DFT results

Task: estimate the HSE result for NaTeF5 (Pnma).
Answer: computed energy band gap 6.88 eV

Q: What does r²SCAN give for Nb2Cr2C3 (C2/m)?
A: The incompressibility is 229 GPa.

Task: estimate the r2SCAN+U result for Cu2CoO4 (Fd-3m).
Answer: magnetic moment 0.14 μB per atom

Q: What does r²SCAN give for FeAlSi (P4mm)?
A: The largest atomic magnetic moment is 0.83 μB, the saturation magnetic polarisation Js is 0.00 T, the absolute spin polarisation at the Fermi level is 0.00 % and the E(lowest non-FM order) − E(FM) is -7 meV per magnetic atom.

Task: estimate the the RPA on formation and cohesion (on r2SCAN's orbitals) result for Sc2IrGe2 (C2/m).
Answer: cohesive energy in the random-phase approximation 5.46 eV/atom and RPA formation energy -0.893 eV/atom

Task: estimate the r2SCAN+DMFT at 600 K with a fixed double counting, paramagnetic result for LaCoSb3 (Pbcm).
Answer: DMFT gap in the paramagnetic phase 0.0 eV, DFT+DMFT mass enhancement factor 1.26, DMFT-calculated electronic heat capacity coefficient per f.u. 6.5 mJ/(mol K²), maximum root-mean-square z component of the instantaneous local moment in DMFT 1.36 μB and DMFT long-time local moment along one axis in the paramagnetic state, maximum over sites 0.18 μB

Q: What does r2SCAN+DMFT at 600 K, paramagnetic give for Cu3Mo2O9 (P21/m) (double counting: following, bands: r2scan, kelvin: 600)?
A: The long-time μ_loc (DMFT) is 0.86 μB and the DMFT local moment μ_loc (instantaneous) is 0.947 μB.

Task: estimate the the RPA on formation and cohesion (on r2SCAN's orbitals) result for ZnSnF6 (zinc hexafluorostannate) (R-3) (remark: from white Sn).
Answer: RPA formation energy -2.63 eV/atom